Task: estimate the r2SCAN result for Na$_4$SrF$_6$ (space group No. 167).
Answer: mean atomic volume 17.7 Å^3/atom

Q: What does r2SCAN give for TiV2Ir (space group Ama2)?
A: The mean atomic volume is 14.1 Å^3/atom.